Simulation summary

Cl substituting for Al at the (112)[1-10] symmetric tilt grain boundary in θ-CuAl2, 1.21 solute atoms per nm² / RPBE (remark: not checked against measurements; may include another fault beside the boundary; a lower structure may exist) / minimum E_seg with respect to an equivalent bulk CuAl₂ site (negative if bound): -0.83 eV